Relaxed structures from a DFT study of randomly placed Co atoms on Al sites in Al (Fm-3m); 2.9 per 100 lattice sites, begun with parallel moments

They can include metastable forms, forms that only their symmetry keeps from distorting, and reference structures, such as a clean host or a free molecule. Many lattices were held, and may come from another functional. Learned potentials proposed many of the starting structures, and made any amorphous part.

A periodic cell (202 Al and 6 Co atoms), relaxed in PBEsol with the lattice free:
208
Lattice="3.9763 -9.977 10.0383 3.9554 -7.9714 -12.027 13.9124 5.9959 0.0114" pbc="T T T"
Al 6.182 -8.083 -10.121
Al 7.941 -5.989 -10.116
Al 9.914 -4.008 -10.059
Al 11.819 -6.029 -10.034
Al 13.935 -4.096 -10.047
Al 17.851 -4.028 -10.046
Al 15.888 -1.992 -10.036
Al 5.988 -9.957 -8.111
Al 9.867 -9.938 -8.107
Al 3.985 -8.004 -8.059
Al 11.889 -7.967 -8.065
Al 5.988 -6.035 -8.059
Al 9.866 -6.021 -8.072
Al 13.955 -5.968 -8.08
Al 17.848 -5.944 -8.121
Al 15.895 -4.049 -8.109
Al 7.938 -8.043 -8.049
Al 7.931 -3.981 -8.007
Al 11.924 -4.006 -8.038
Al 13.937 -2.011 -8.009
Al 15.906 0.004 -8.018
Al 5.952 -11.94 -6.063
Al 13.901 -7.952 -6.05
Al 9.902 -11.943 -6.039
Al 7.924 -9.961 -5.988
Al 11.907 -9.962 -6.042
Al 5.931 -7.968 -6.024
Al 9.912 -7.984 -6.045
Al 17.866 -7.946 -6.045
Al 7.935 -5.96 -6.007
Al 11.908 -5.971 -6.036
Al 15.886 -5.975 -6.004
Al 5.907 -3.992 -5.976
Al 9.93 -3.967 -6.001
Al 13.93 -3.963 -6.021
Al 17.85 -3.977 -6.049
Al 7.919 -1.976 -5.966
Al 11.938 -1.959 -5.979
Al 15.9 -1.921 -5.963
Al 3.909 -5.974 -5.927
Al 1.998 -4.031 -5.908
Al 13.98 0.025 -5.916
Al 9.929 -13.972 -3.983
Al 7.921 -11.966 -4.013
Al 11.919 -11.962 -4.011
Al 15.892 -11.953 -4.003
Al 9.926 -9.97 -4.001
Al 13.895 -9.962 -4.018
Al 17.877 -9.979 -3.997
Al 5.927 -9.949 -4.013
Al 7.937 -7.951 -4.001
Al 11.91 -7.961 -4.011
Al 15.887 -7.972 -4.004
Al 19.869 -7.982 -4.01
Al 3.885 -7.915 -4.021
Al 9.936 -5.953 -4.011
Al 13.891 -5.961 -4
Al 17.885 -5.983 -4.005
Al 5.956 -5.945 -3.978
Al 15.894 -3.988 -4.008
Al 7.902 -3.948 -3.973
Al 11.922 -3.934 -3.99
Al 13.976 -1.885 -3.989
Al 11.867 0.024 -3.974
Co 15.878 0.066 -3.977
Al 14.024 1.958 -3.952
Al 3.898 -3.997 -3.948
Al 5.868 -1.986 -3.911
Al 9.884 -1.948 -3.947
Al 7.873 0.053 -3.826
Al 3.867 -6.008 -2.094
Co 3.943 -2.092 -2.138
Al 9.979 -16.045 -1.99
Al 15.877 -14.074 -2.049
Al 7.947 -13.985 -1.999
Al 11.929 -13.923 -2.009
Al 5.953 -11.971 -1.993
Al 9.923 -11.954 -1.989
Al 13.932 -11.98 -2.016
Al 17.871 -12.04 -1.981
Al 7.927 -9.97 -1.989
Al 11.923 -9.96 -1.987
Al 15.9 -9.98 -1.989
Al 19.879 -9.992 -1.984
Al 5.924 -7.954 -2.01
Al 9.926 -7.955 -1.997
Al 13.901 -7.973 -1.985
Al 17.886 -7.982 -1.989
Al 11.908 -5.953 -1.978
Al 15.887 -5.974 -1.988
Al 7.92 -5.944 -1.985
Al 9.912 -3.956 -1.979
Al 17.857 -3.96 -2.007
Al 2.055 -3.932 -1.995
Al 5.828 -3.899 -1.981
Al 13.909 -3.938 -2.001
Al 11.933 -1.917 -1.982
Al 15.874 -1.921 -2.043
Al 9.872 0.1 -1.958
Al 14.006 0.056 -2.028
Al 11.976 1.981 -2.019
Al 7.882 -1.982 -1.928
Al 5.767 -0.064 -1.914
Al 13.954 3.974 -1.942
Al 3.96 -4.074 -0.06
Al 7.9 0.068 -0.08
Al 5.949 1.932 -0.077
Al 8.005 -16.025 -0.017
Al 9.946 -13.979 -0.002
Al 7.944 -11.983 0.022
Al 11.932 -11.956 0.021
Al 15.904 -12.006 0.011
Al 5.946 -9.968 0.019
Al 9.93 -9.955 0.025
Al 13.919 -9.978 0.031
Al 17.879 -9.981 0.023
Al 3.942 -7.966 -0.017
Al 7.931 -7.969 0.014
Al 11.914 -7.957 0.031
Al 15.9 -7.972 0.036
Al 19.881 -7.989 0.03
Al 5.927 -5.953 -0.005
Al 9.905 -5.952 0.03
Al 13.898 -5.96 0.028
Al 17.876 -5.977 0.032
Al 15.875 -3.955 0.014
Al 7.842 -3.91 0.013
Al 11.917 -3.95 0.018
Al 2.494 -1.894 -0.009
Al 5.457 -1.883 -0.045
Al 9.932 -1.916 0.01
Al 13.896 -1.925 0.017
Al 0.069 -0.112 0.021
Co 3.992 0.231 -0.015
Al 9.912 1.987 -0.004
Al 11.934 0.141 0.072
Al 15.887 0.05 0.06
Al 13.972 2.044 0.059
Al 11.927 3.85 0.075
Al 2.126 -3.841 1.93
Al 5.85 -3.838 1.937
Al 7.907 -1.91 1.936
Al 5.756 -0.077 1.863
Al 7.942 -14.013 2.031
Al 5.955 -11.994 2.035
Al 9.921 -11.977 2.036
Al 13.907 -11.972 2.046
Al 7.948 -9.978 2.03
Al 11.912 -9.965 2.043
Al 5.961 -7.982 2.029
Al 9.914 -7.954 2.04
Al 13.91 -7.968 2.047
Al 3.975 -6.003 2.018
Al 11.91 -5.966 2.04
Al 7.911 -5.944 2.016
Al 9.913 -3.969 2.019
Al 13.909 -3.974 2.033
Al 17.878 -3.976 2.043
Al 11.92 -1.987 2.013
Al 15.884 -1.968 2.035
Al 9.985 0.115 1.976
Al 13.859 0.109 2.003
Al 15.904 -9.987 2.055
Al 17.894 -7.999 2.068
Al 15.903 -5.97 2.053
Co 4.01 -2.005 2.125
Co 11.907 1.99 2.066
Al 3.976 -3.912 3.94
Al 11.927 0.081 3.925
Al 7.929 -11.99 4.023
Al 3.979 -7.987 4.045
Al 11.892 -7.98 4.05
Al 5.946 -5.938 4.002
Al 11.927 -3.986 4.041
Al 7.913 -3.949 3.982
Al 9.94 -1.957 3.974
Al 13.9 -1.97 4.016
Al 15.887 0.069 3.971
Al 5.972 -9.985 4.051
Al 9.931 -9.97 4.09
Al 13.865 -9.954 4.092
Al 7.961 -7.972 4.052
Al 15.914 -7.992 4.078
Al 9.94 -5.985 4.072
Al 13.892 -5.989 4.071
Al 17.911 -6.003 4.088
Al 15.903 -3.987 4.061
Al 3.981 -5.999 6.019
Al 7.969 -5.99 6.041
Al 9.95 -4.007 6.027
Al 11.921 -1.98 6.004
Al 15.899 -1.991 6.028
Al 6.037 -11.933 6.128
Al 7.965 -10.011 6.066
Al 6.001 -8.019 6.076
Al 13.817 -7.984 6.123
Al 11.9 -6.062 6.131
Al 15.897 -6.018 6.074
Al 13.905 -4.022 6.058
Al 17.928 -4.013 6.098
Al 9.962 -8.025 6.197
Al 6.191 -10.087 8.139
Al 4.026 -8.052 8.065
Al 7.927 -7.991 8.1
Co 11.911 -7.994 8.069
Al 9.992 -6.068 8.063
Al 13.857 -6.085 8.068
Al 15.908 -4.035 8.077

A periodic cell (202 Al and 6 Co atoms), relaxed in PBEsol with the lattice free:
208
Lattice="4.0356 -7.9471 -11.9772 -11.9686 4.0274 -7.9749 7.9688 11.9436 -4.042" pbc="T T T"
Al -1.891 4.004 -22.008
Al 0.061 6.005 -22.021
Al 0.097 3.984 -20.05
Al -5.918 -1.938 -19.969
Al -3.923 0.053 -19.988
Al -1.887 2.026 -20.016
Al -3.932 4.039 -19.977
Al -1.934 6.017 -19.987
Al 2.045 6.008 -20.026
Al 0.052 8.024 -19.995
Al -5.902 -3.94 -17.981
Al -3.912 -1.974 -17.997
Al -7.932 -1.934 -17.952
Al -1.922 0.035 -17.99
Al -5.926 0.06 -17.964
Al -3.928 2.048 -17.981
Al 0.051 2.024 -18
Al 4.01 2.013 -18.019
Al -1.922 4.044 -17.979
Al 2.032 4.03 -17.998
Al 5.991 4.011 -18.023
Al -3.955 6.028 -17.965
Al 0.062 6.042 -17.984
Al 3.996 6.024 -17.978
Al -1.946 8.018 -17.992
Al 2.046 8.028 -18.015
Al 0.071 10.009 -17.962
Al 2.017 0.026 -17.947
Al -3.921 -3.963 -15.993
Al 0.022 -3.986 -16.017
Al -1.969 -1.956 -15.959
Al 2.03 -2.01 -16.009
Al -3.938 0.044 -15.984
Al 0.022 0.032 -15.963
Al 4.021 0.023 -15.991
Al -1.967 2.036 -15.958
Al 2.019 2.034 -15.979
Al 6.016 2.015 -16.018
Al -3.949 4.042 -15.964
Al 3.995 4.036 -15.991
Al 8.01 4.008 -16.022
Al 0.032 4.063 -15.964
Al -5.948 6.037 -15.959
Al 5.974 6.024 -15.995
Al -1.935 6.062 -15.961
Al -3.955 8.038 -15.974
Al -1.946 10.002 -16.022
Al -5.911 -1.931 -15.945
Al -7.933 0.057 -15.941
Al -5.932 2.033 -15.943
Al 1.986 6.083 -15.925
Al 3.9 7.998 -15.91
Al 0.109 8.054 -15.925
Al 2.047 10.029 -15.913
Co 2.005 8.059 -14.073
Al 0.031 -5.943 -13.989
Al 2.037 -3.974 -14.025
Al 0.008 -1.959 -13.975
Al 4.026 -1.984 -14.01
Al 2.015 0.021 -13.983
Al 6.029 0.015 -14.003
Al -9.938 0.053 -13.95
Al -0.022 2.02 -13.962
Al 4.008 2.022 -13.992
Al 8.019 1.999 -14.007
Al -1.975 4.029 -13.951
Al 1.977 4.022 -13.976
Al 5.998 4.018 -14.005
Al 10.012 3.989 -14.018
Al 7.997 6.002 -14.006
Al 3.912 6.068 -13.997
Al 0.047 6.174 -13.957
Al -5.92 8.025 -13.951
Al 5.99 8.026 -14.034
Al -1.982 8.098 -13.986
Al 0.046 9.937 -13.95
Al 3.914 10.025 -14.022
Al -1.998 -3.909 -13.934
Al -3.996 -1.898 -13.853
Al -5.895 0.035 -13.866
Al -2.057 0.02 -13.894
Al -7.924 2.033 -13.939
Al -3.963 1.982 -13.912
Al -5.921 4.02 -13.949
Al -3.923 6.067 -13.941
Al -3.9 9.989 -13.925
Al -1.941 11.914 -13.926
Al 1.938 6.16 -12.062
Al 3.943 8.014 -12.104
Al 1.979 9.844 -12.096
Co -1.94 10.051 -12.125
Al 2.019 -5.936 -11.986
Al 4.032 -3.967 -11.991
Al 0.013 -3.929 -11.975
Al 2.019 -1.97 -11.978
Al 6.032 -1.985 -12.002
Al 0.012 0.018 -11.986
Al 4.013 0.014 -11.994
Al -5.881 1.944 -11.958
Al 1.999 2.021 -11.993
Al 6.004 2.015 -11.99
Al -9.956 2.061 -11.972
Al -7.925 4.011 -11.96
Al 3.967 4.05 -12.008
Al 8.007 3.993 -11.996
Al -0.002 4.057 -11.98
Al -5.913 6.044 -11.96
Al 5.966 6.025 -12.027
Al 10.004 5.992 -12.018
Al 7.978 8.004 -12.029
Al -0.195 8.067 -11.96
Al -5.94 9.98 -11.982
Al -3.901 11.914 -12.008
Al 0.041 11.918 -12.044
Al -1.994 14.016 -12.047
Al -2.104 -1.889 -11.923
Al -7.966 0.04 -11.892
Co -4.032 0.01 -11.865
Al -2.096 1.935 -11.948
Al -3.973 4.035 -11.938
Al -1.974 6.015 -11.921
Al -3.713 8.072 -11.917
Al -3.679 9.914 -10.104
Al -0.242 9.899 -10.129
Al 3.956 9.994 -10.062
Al -1.934 11.99 -10.141
Al 1.94 11.953 -10.123
Al 0.077 13.938 -10.144
Al 2.029 -3.95 -9.972
Al 4.018 -1.971 -9.978
Al -0.009 -1.926 -9.979
Al -2.091 0.036 -9.99
Al 1.99 0.044 -9.96
Al 6.01 0.007 -9.994
Al -0.027 1.985 -10.024
Al 3.986 2.018 -9.986
Al -2.007 3.915 -9.958
Al -9.945 4.031 -10.01
Al 1.966 4.016 -9.976
Al 5.985 4.009 -10.005
Al -7.95 5.992 -9.987
Al -3.904 6.035 -9.997
Al 3.957 6.018 -10.029
Al 7.995 5.988 -10.026
Al -0.057 6.071 -10.02
Al -5.925 8.034 -10.03
Al 1.96 8.018 -10.01
Al 5.974 7.993 -10.031
Al -7.972 9.991 -10.012
Al -5.936 0.085 -9.92
Al -7.877 1.987 -9.891
Al -4.032 1.954 -9.949
Al -5.943 3.921 -9.93
Co -1.997 7.868 -9.928
Al -1.984 6.005 -8.054
Al -3.885 7.994 -8.095
Al -0.093 8 -8.094
Al 1.935 9.967 -8.068
Al 5.989 9.99 -8.056
Al -0.024 11.942 -8.102
Al 3.967 11.984 -8.087
Al -2.019 -1.921 -7.993
Al 1.998 -1.948 -7.959
Al 3.995 0.018 -7.972
Al -4.062 0.074 -7.955
Co -5.945 2.01 -8.003
Al -4.012 3.914 -8.007
Al -0.027 3.94 -7.954
Al -7.886 3.955 -8.008
Al 3.985 3.983 -7.972
Al -5.928 6.041 -8.044
Al 1.947 5.992 -8.013
Al 5.991 5.984 -8.021
Al 8.002 7.944 -8.001
Al 3.979 7.984 -8.031
Al -1.979 9.932 -8.023
Al 1.956 13.929 -8.028
Al -0.002 0.085 -7.911
Al -1.932 1.975 -7.931
Al 1.928 2.018 -7.935
Al -4.105 1.991 -6.069
Al -5.969 3.945 -6.09
Al 3.976 9.976 -6.072
Al 5.983 11.963 -6.079
Al 0.007 -1.998 -5.977
Al -1.964 0.09 -6.009
Al 1.949 0.073 -5.999
Co 0.013 2.015 -6.014
Al 4.038 1.985 -5.997
Al -1.963 3.912 -6.031
Al 1.919 3.933 -6.021
Al -3.981 5.962 -6.05
Al -0.027 6.026 -6.044
Al 3.99 5.965 -6.017
Al 6.01 7.943 -6.017
Al 1.978 7.976 -6.033
Al 8.001 9.931 -6.042
Al -0.002 0.092 -4.091
Al -1.958 2.007 -4.089
Al 1.955 1.991 -4.079
Al -0.009 3.913 -4.105
Al 5.977 9.944 -4.055
Al 3.986 3.961 -4.029
Al 1.977 5.946 -4.045
Al 3.984 7.963 -4.044
Al -0.006 1.994 -2.003
Al 1.989 3.961 -2.049
Al 0.003 0.004 -0.018

A periodic cell (202 Al and 6 Co atoms), relaxed in PBEsol with the lattice free:
208
Lattice="0.0032 7.9577 11.9486 0.0082 -11.9608 7.982 15.9712 -0.0055 0.008" pbc="T T T"
Al 0.045 -0.034 0.049
Al 7.952 -0.018 0.012
Al 12.012 -0.018 0.019
Al 3.956 -0.061 0.065
Co 4.07 -2.005 1.913
Al 8.018 -2.007 1.983
Al 5.9 -0.075 1.993
Al 10.008 -0.013 2.004
Al 12.057 -2.005 2.068
Al 15.913 -1.998 2.127
Al 2.051 -0.279 2.091
Al 14.008 -0.088 2.088
Al 3.905 -3.742 3.914
Al 5.983 -2 3.924
Al 3.902 -0.253 3.907
Al 5.952 -5.937 3.99
Al 7.972 -3.987 3.978
Al 12.066 -3.963 3.983
Al 0.005 -3.89 3.971
Al 9.97 -2.007 3.994
Co 13.939 -2.033 3.997
Al 0.027 -0.125 3.979
Al 12.051 -0.069 3.993
Al 7.965 -0.012 3.975
Al 2.013 1.917 3.954
Al 5.937 1.947 3.958
Al 9.988 1.975 3.987
Al 14.007 2.002 3.987
Co 1.932 -1.993 4.102
Al 1.975 -8.031 5.894
Al 0.009 -5.968 5.908
Al 3.949 -5.948 5.929
Al 1.973 -3.907 5.882
Al 14.019 -3.931 5.885
Al 0.004 -2.006 5.861
Al 12.058 -2.009 5.913
Al 1.983 -0.105 5.9
Al 14.012 -0.104 5.888
Al 5.947 -0.043 5.947
Al 3.951 1.945 5.932
Al 0.031 1.953 5.923
Al 5.961 -7.973 5.983
Al 10 -7.967 5.995
Al 14.015 -8.008 6.016
Al 7.971 -5.971 5.995
Al 12.043 -5.989 5.967
Al 5.941 -3.959 5.956
Al 10.017 -3.998 5.969
Al 3.918 -2.004 5.985
Al 7.977 -1.998 5.991
Al 10.008 -0.019 5.972
Al 7.97 1.966 5.978
Al 12.015 1.955 5.975
Al 9.985 3.966 5.984
Al 1.986 -5.978 7.907
Al 0.026 -3.979 7.942
Al 12.01 -0.031 7.947
Al 15.971 -0.041 7.935
Al 14.004 1.965 7.947
Al 3.974 3.981 7.938
Al 2.009 -10.021 8.032
Al 5.939 -9.98 7.993
Al 10.001 -9.977 7.982
Al 14.03 -9.992 8.006
Al 0.051 -7.988 7.973
Al 3.957 -7.97 7.959
Al 7.98 -7.978 7.976
Al 12.002 -7.984 7.987
Al 5.954 -5.988 7.964
Al 10.001 -5.989 7.968
Al 14.027 -5.982 7.969
Al 3.958 -4.002 7.976
Al 7.976 -4.001 7.977
Al 12.015 -3.982 7.956
Al 1.981 -2.005 8.018
Al 5.974 -2.002 7.991
Al 10.002 -2.001 7.97
Al 13.999 -2.017 7.997
Al 3.971 -0.015 7.97
Al 7.99 -0.007 7.972
Al 1.98 1.98 7.957
Al 5.972 1.979 7.961
Al 9.999 1.974 7.973
Al 0.021 3.979 7.952
Al 7.972 3.973 7.978
Al 11.998 3.964 7.982
Al 3.971 5.986 9.913
Al 0.049 -10.022 10.008
Al 3.959 -9.982 9.996
Al 7.968 -9.978 9.953
Al 12.019 -9.992 9.974
Al 5.952 -7.972 9.973
Al 9.985 -7.995 9.962
Al 14.031 -7.974 9.976
Al 2.005 -7.934 10.013
Al 0.078 -5.988 10.027
Al 3.92 -5.992 10.028
Al 7.983 -6 9.96
Al 11.995 -5.992 9.965
Al 1.985 -4.05 10.02
Al 5.955 -4.013 9.983
Al 10 -3.99 9.972
Al 14.021 -4.009 10.003
Al 3.969 -2.019 9.99
Al 7.983 -2.008 9.964
Al 12.02 -1.99 9.997
Al 15.971 -2.008 10.019
Al 1.98 0.014 9.99
Al 5.986 -0.01 9.967
Al 10.003 -0.018 9.971
Al 13.991 -0.011 9.959
Al 3.994 1.998 9.98
Al 7.981 1.995 9.979
Al 12.002 1.961 9.991
Al 15.972 1.976 10.015
Al 2.003 3.968 9.991
Al 5.964 3.995 9.983
Al 9.997 3.965 9.975
Al 13.995 3.952 9.977
Al 0.033 5.986 9.953
Al 7.971 5.964 9.965
Al 11.996 5.962 9.957
Co 1.996 -6.038 11.898
Al 14.003 5.971 11.932
Al 7.978 -8.004 11.954
Al 11.998 -7.992 11.957
Al 0.09 -7.926 11.956
Al 3.923 -7.933 11.956
Al 5.991 -5.984 11.967
Al 9.989 -5.986 11.959
Al 13.988 -5.988 11.976
Al 0.093 -4.032 11.983
Al 3.88 -4.045 11.975
Al 7.985 -3.995 11.965
Al 12.019 -3.978 11.987
Al 1.976 -1.956 11.954
Al 5.957 -2.011 11.973
Al 10.012 -1.993 11.965
Al 3.976 -0.008 11.985
Al 7.984 -0.005 11.951
Al 12.076 -0.009 12.036
Al 1.982 2.021 12.046
Al 5.964 2.008 11.99
Al 10.022 1.978 11.974
Al 0.016 4.003 12.046
Al 3.974 4.045 12.036
Al 7.972 3.984 11.968
Al 12.026 3.96 12.002
Al 2.053 5.967 11.954
Al 5.916 5.963 12.002
Al 10.005 5.952 11.952
Al 14.025 -1.946 12.067
Al 15.935 -0.013 12.08
Al 14.009 1.923 12.065
Al 5.952 -7.985 13.934
Al 14.03 -7.975 13.949
Al 2.002 -7.949 13.886
Al 0.12 -5.972 13.887
Al 3.882 -5.969 13.887
Al 7.989 1.994 13.944
Al 7.983 -5.988 13.957
Al 12.005 -5.992 13.962
Al 1.988 -3.956 13.972
Al 5.928 -4.005 13.957
Al 9.997 -3.992 13.961
Al 14.052 -4.025 13.965
Al 0.042 -1.959 14.005
Al 3.905 -2.017 14.011
Al 7.985 -2.012 13.958
Al 12.059 -1.953 13.962
Al 2.022 -0.061 14.028
Al 5.966 -0.012 13.976
Al 9.979 -0.007 13.953
Co 14.085 -0.025 13.987
Al 12.08 1.933 13.974
Al 15.943 1.949 14.006
Al 3.963 2.002 13.991
Al 5.923 4.049 13.952
Al 10.03 3.968 13.957
Al 14.003 4.051 14.046
Al 2.05 4.253 14.048
Al 5.958 -5.983 15.928
Al 12.022 -3.977 15.938
Al 0.088 -3.913 15.921
Al 3.895 -3.941 15.93
Al 10.006 -1.994 15.944
Co 1.931 -1.942 15.908
Al 13.987 -1.931 15.865
Al 0.016 -0.063 15.889
Al 12.054 -0.019 15.897
Al 14.009 1.859 15.885
Al 1.986 2.033 15.9
Al 10.029 1.968 15.941
Al 2.001 -6.007 15.96
Al 9.99 -5.995 15.965
Al 14.031 -5.991 15.953
Al 7.978 -3.997 15.955
Al 5.997 -2.016 15.95
Al 3.931 -0.065 15.954
Al 7.986 0.002 15.964
Al 0.071 -1.997 17.849
Al 5.942 -4.004 17.949
Al 10.001 -3.992 17.941
Al 14.035 -3.961 17.917
Al 2 -3.938 17.896
Al 3.918 -2.006 17.872
Al 12.012 -1.991 17.928
Al 7.976 -2.012 17.955
